Calculated properties

compound, symmetry, system, theory, remark, result
InGa₂Al₃As₆, "P3m1, No. 156", +1.5% (0001) biaxial strain, DFT (PBEsol), -, volume 24.2 Å^3/atom
W₈Hg, "I4/mmm, No. 139", uniaxially strained by +3.6% along [001], HSE06 hybrid DFT, -, volume 16.5 Å^3/atom
SrZn₃Ga, "I4mm, No. 107", -, DFT (PBEsol), -, density of states within about 0.2 eV of the Fermi energy 0.436 states/eV per atom
ScRu₂P₂, "I4/mmm, No. 139", -, MACE-MPA-0 (machine-learned potential), -, C44 34.27 GPa; Hill-averaged Poisson ratio 0.339; longitudinal sound velocity v_l (polycrystalline) 6.016 km/s; polycrystalline shear wave velocity 2.967 km/s; θ_D^el 402.6 K
Zr₃Ag, "Pm3̄n, No. 223", -, r2SCAN-L, -, ΔH_f 0.02 eV/atom
TiSnPtS₆, "R3, No. 146", -1.2% (0001) biaxial strain, SevenNet-0+D3(BJ) (machine-learned potential), doubtful: it relaxed to a cell whose proportions differ from the given one's by over 8%, strain energy 2.030 meV/atom; mean in-plane stress σ_∥ (positive = tensile) -1.439 GPa
PtZnAu₂, "I4/mmm, No. 139", -, WC, doubtful: it includes the strain energy of another functional's geometry, ΔH_f -0.22 eV/atom
Mg₂Ga₃AlO₈, "R3m, No. 160", -1.5% (0001) biaxial strain, AM05, -, calculated minimum direct band gap 3.409 eV
MgPb₃SnTe₅, "R3m, No. 160", -, mBEEF, -, direction-averaged hole mass m_h (harmonic mean) 0.106 m_0
TiTaInC, P-6m2, -, r2SCAN meta-GGA, -, density of states within about 0.2 eV of the Fermi energy 0.323 states/eV per atom
Zr₂TaIr, "P4₂/mmc, No. 131", -, PET-MAD-S 1.6 (machine-learned potential), without LO-TO splitting, maximum zone-center phonon frequency (no LO-TO splitting) 257 1/cm
In₃Al₃Sb₂As₄, "P3m1, No. 156", -3% (112̄0) biaxial strain, DFT (PBEsol), without LO-TO splitting, maximum zone-center phonon frequency (no LO-TO splitting) 378 1/cm
BaCO₃, "R3m, No. 160", +0.5% (0001) biaxial strain, r2SCAN+rVV10, doubtful: it relaxed to a cell whose proportions differ from the given one's by over 8%, strain energy 0.226 meV/atom; mean in-plane stress σ_∥ (positive = tensile) 0.472 GPa
MgInAlTe4, I-4, -1% uniaxial strain along [100], DFT (PBEsol), without LO-TO splitting, maximum zone-center phonon frequency (no LO-TO splitting) 322 1/cm
Sc6Ir3NiPd2, Cmmm, -, DFT-LDA, -, density of states within about 0.4 eV of the Fermi energy 0.593 states/eV per atom
Hg2Zn3S4Se, Imm2, -, rMS-RPBEl, -, calculated minimum direct band gap 0.762 eV
TaTiB₄, "Pmmm, No. 47", superlattice period 1 + 1, DFT (PBEsol), -, ΔH_f -0.96 eV/atom
RbCsPdC2, P3m1, -, DFT (PBEsol), -, volume 27.0 Å^3/atom
L12 ZrRh₃, -, +3.6% (111) biaxial strain, HSE06 hybrid DFT, -, calculated band gap E_g 0.00 eV
SeS, "P1, No. 1", +3% (010) biaxial strain, HSE06+D3, -, maximum first-shell S–neighbour separation r_max 2.222 Å; lattice strain perpendicular to the (010) planes -3.287 %
BaSrSi, "F4̄3m, No. 216", -, PET-OMat-S (machine-learned potential), -, isotropic shear modulus μ (Hill approximation) 12.25 GPa; VRH Young's modulus 31.31 GPa; C11 53.99 GPa; C12 8.17 GPa; C44 7.84 GPa; Hill-averaged Poisson ratio 0.277
Ca₂CdI₂Br₄, "C2/m, No. 12", -, HLE17, -, direction-averaged hole mass m_h (harmonic mean) 1.421 m_0
K₃YLu₂Te₆, "C2/m, No. 12", -, r2SCAN meta-GGA, -, "D_calc 5.245 g/cm3; avg. NN distance r_NN 3.168 Å; unit-cell edge length a 7.692 Å; unit-cell parameter b 13.32 Å; c lattice constant 8.559 Å; ∠(a, c) of the conventional cell 107.4 °"
Zr₄Ag, "I4/mmm, No. 139", -, SG4, -, ΔH_f -0.06 eV/atom